r2SCAN meta-GGA predicts that orthorhombic Cu₃GeSe₄ (space group Pmn2₁) has a formation energy of -0.30 eV atom⁻¹.
r²SCAN+U predicts that tetragonal CrTiF₆ (chromium titanium fluoride) (space group I4/mmm) has a cell volume per atom of 15.5 Å³ per atom.
r2SCAN meta-GGA gives the (114) scheelite-type CaSeO₄ surface a surface formation energy of 0.63 J/m^2.
r2SCAN meta-GGA predicts that tetragonal intermetallic LaZnGa₃ (space group I4mm) has a modulus of rigidity of 38 GPa and a Young's modulus E of 98 GPa.
r²SCAN+rVV10 predicts that a neutral Ca vacancy in Ca5MgO6 (space group C2/m) (Ca-rich) has a formation enthalpy of 9.10 eV.
r²SCAN+rVV10 predicts that the (421̄) monoclinic ordered BeTe₀.₆Se₀.₄ surface (space group C2) has a surface formation energy of 0.61 J/m^2.
r²SCAN+rVV10 gives the (112) orthorhombic GeSeS surface (space group I2₁2₁2₁) a surface formation energy of 0.53 J/m^2.
r2SCAN meta-GGA predicts that the (111̄) monoclinic FeSbTe surface (space group P2₁/c) has a work function of 4.75 eV.
r²SCAN+rVV10 gives Rb2Ba3I8 (space group C2/m) a formation energy of -1.89 eV atom⁻¹.
r²SCAN, against HSE06's band edges gives the point defect Srᵢ in cubic CaY₂O₄ (calcium yttrium oxide) (space group Fd3̄m) (remark: with a trapped carrier that spread in a larger cell) a trap depth of the deepest defect level, relative to the nearest band edge of 0.83 eV.
a search for hops corrected in HSE06 (with a learned potential, which alone relaxed some or all structures) gives ScAsO3 (space group R3m) a copper interstitial migration energy along the most favorable pathway (HSE06) of 0.76 eV.
DFT (PBEsol) predicts that a (201̄) slab of monoclinic Sc₂FeSi₂ (scandium iron silicide) (space group C2/m) (spin polarisation off) has a surface formation energy of 1.38 J/m^2.
r2SCAN meta-GGA predicts that hexagonal LaSi₂ (lanthanum silicide) (space group P6/mmm) has a formation energy of -0.67 eV atom⁻¹. In experiments on LaSi2 (I41/amd), the formation enthalpy is -0.642 eV/atom (298 K).
HSEsol gives triclinic PbHg₃Cd₈S₁₂ (lead mercury cadmium sulfide) (space group P1) a total magnetic moment per atom of 0.00 μB/atom.
HSE06 hybrid DFT predicts that monoclinic SrScF₅ (strontium scandium fluoride) (space group C2/c) has a calculated energy band gap of 8.35 eV.
HSE06 hybrid DFT gives La5AgSe8 (space group I-4) a calculated energy band gap of 2.15 eV.
r2SCAN meta-GGA gives cubic intermetallic ScNi (space group Pm3̄m) a modulus of rigidity of 49 GPa and a Young's modulus E of 129 GPa.
r2SCAN meta-GGA gives orthorhombic TiFeB₃ (titanium iron boride) (space group Cmcm) a cell volume per atom of 8.4 Å³ per atom.
r2SCAN meta-GGA gives Bi2O2S (space group Pnnm) a formation energy of -1.04 eV atom⁻¹.
r²SCANh gives tetragonal ordered MgIn₀.₂₅Ga₁.₇₅SnN₄ (space group I4̄) a calculated band-gap energy (incl. SOC) of 2.19 eV, a crystallographic density D_x of 5.70 g cm⁻³ and an E_hull (compound itself excluded from the hull) of 49 meV atom⁻¹.
r2SCAN meta-GGA predicts that EuY (space group P-3m1) has a bulk modulus B_0 of 28 GPa.
a search for surface states (r²SCAN) predicts that karrooite (MgTi₂O₅) (space group Cmcm) (remark: may differ on a face or cut of like energy) has a calculated band gap of the surface at the semilocal level of 2.99 eV.
r2SCAN meta-GGA predicts that AgGaO2 (space group Pna21) has a total magnetic moment per atom of 0.00 μB/atom.
r2SCAN meta-GGA predicts that Zr2NiGe (space group P21/m) has a formation energy of -0.70 eV atom⁻¹.